Calculated properties

Formula  Space group  System  Method  Remark  Result
glassy LaAlO3  -  reaction La-O + NH3 → La-NH2 + H-O of one molecule with one La-O bond, at one 2.28 Å bond picked for a low transition state, with the attacked La bonded to 6 O, and the leaving O to 3 La at angles of 103° and 114° to the bond  transition-state theory on r2SCAN+rVV10  not checked against measurements; a learned potential made the glass; other bonds change too; the attacked bond doesn't fully break; no tunnelling or back reaction  lg A at 25 °C (prefactor A in s⁻¹, incl. ZPVE contribution) 15.2; lg A at 400 °C (prefactor A in s⁻¹, incl. ZPVE contribution) 14.0; lg A at 900 °C (prefactor A in s⁻¹, incl. ZPVE contribution) 13.6
SiZr2  I4/mcm, no. 140  off-center N on the Si site  PBEsol + defect scattering theory  not checked against measurements  Tr(Δρ0)/(3c) (c → 0) 9.45 μΩ cm per at.%